- orthorhombic Au1 Mg4 Rh1 in Cmmm, No. 65: PET-OMat-S (machine-learned potential) heat of formation -0.41 eV/atom